Task: estimate the r²SCAN+rVV10 result for ZrI$_3$(011) surface (Pmmn).
Answer: specific surface energy 0.1 J m⁻²

Q: What does r²SCAN+rVV10 give for PtSnSb2 (P-1)?
A: The energy above the convex hull of competing phases is 1 meV atom⁻¹.

Task: estimate the r²SCAN+rVV10 result for ZrTeSe$_2$ (P2$_1$/m).
Answer: K$_0$ 37 GPa

Task: estimate the DFT (r2SCAN) result for Rb$_2$TaSbO$_6$ (Fm$\bar{3}$m).
Answer: elastic shear modulus 133 GPa and tensile modulus 322 GPa

Q: What does hybrid DFT (HSE06) give for Ba$_4$LuYGa$_2$O$_{10}$ (P$\bar{1}$) (temperature: 300)?
A: The HSE06 lattice thermal conductivity along the most conductive direction at 300 K is 2.03 W/(m K), the directionally averaged lattice thermal conductivity κ$_L$ of the isotopically pure crystal at 300 K from the HSE06 phonon BTE is 1.83 W/(m K), the fraction of the scattering of heat-carrying phonons arising from four-phonon (4ph) processes in an HSE06 Boltzmann transport calculation at 300 K is 12.2 %, the κ-weighted median phonon MFP (HSE06, BTE, 300 K) is 32.6 nm, the lattice thermal conductivity κ$_a$ at 300 K (Boltzmann transport, HSE06 hybrid functional) is 1.91 W/(m K) and the lattice contribution to the thermal conductivity along b at 300 K (Boltzmann transport, HSE06 hybrid functional) is 2.03 W/(m K).

Q: What does DFT (r2SCAN) give for TiW$_4$ (R$\bar{3}$m)?
A: The intermediate principal plasma energy normalized to the largest is 1, the solar absorptance of a flat surface is 37 %, the visible light transmittance of a film 10 nm thick is 18 %, the −Re(ε)/Im(ε) at a wavelength of 633 nm is 0.06, the reflectance (633 nm) is 59 % and the polarised reflectance contrast ΔR at 633 nm is 0 points.

Q: What does r²SCAN+U give for Mg$_{30}$FeVO$_{32}$ (P4/mmm) (remark: without scattering by spins)?
A: The r2SCAN+U phonon thermal conductivity in the a direction at 300 K from Boltzmann transport theory is 28.13 W/(m K), the lattice thermal conductivity along the b axis at 300 K (BTE, r2SCAN+U) is 28.13 W/(m K), the c-axis lattice thermal conductivity at 300 K from the Boltzmann transport equation with r2SCAN+U is 28.01 W/(m K), the lattice thermal conductivity along the most conductive direction at 300 K (BTE, r2SCAN+U) is 28.13 W/(m K) and the average κ$_L$ at 300 K without isotope scattering (r2SCAN+U, phonon BTE) is 29.12 W/(m K).

Q: What does r²SCANh give for HgZn$_3$Si$_4$As$_8$ (P$\bar{4}$)?
A: The cell volume per atom is 22 Å³ per atom.

Task: estimate the hybrid DFT (HSE06) result for ordered Cd$_{0.5}$Zn$_{0.5}$O (P3m1).
Answer: ΔH$_f$ -1.2 eV atom⁻¹

Q: What does DFT (r2SCAN) give for VCrAlGe (F-43m)?
A: The K$_0$ is 107 GPa.

Q: What does DFT (r2SCAN) give for NbBe$_2$C$_2$ (P$\bar{3}$m1) (spin-orbit: if heavy)?
A: The α²F-weighted log-average phonon energy from r2SCAN, including any correction for SOC is 29.4 meV, the clean-limit London penetration depth (r2SCAN, with any spin-orbit correction) is 45 nm, the ξ$_0$ (clean limit, r2SCAN + any SOC correction) is 103 nm, the r2SCAN pairing gap variation over the Fermi surface, with spin-orbit correction if any is 48 % and the product λ⟨ω²⟩ of EPC constant and mean square phonon frequency in r2SCAN, with any SOC correction is 1261 meV².

Task: estimate the r²SCAN+U result for Ni$_2$Te$_3$O$_8$ (P1).
Answer: largest atomic magnetic moment 1.70 μB, volume magnetization μ$_{0M}$ 0.00 T and ferromagnetic stabilization energy relative to the lowest competing magnetic order -8.3 meV per magnetic atom